Calculated properties

HSE06 on r²SCAN geometries predicts that a Zn atom (bonded to 5 O at 1.92 to 2.35 Å) in low-density a-InGaZnO4 model with ρ = 5.53 g·cm⁻³ (melt-quench model no. 3, without defects) (remark: such values missed their lab check; a learned potential made the glass) has a quadrupole coupling C_Q of ⁶⁷Zn of 15.7 MHz.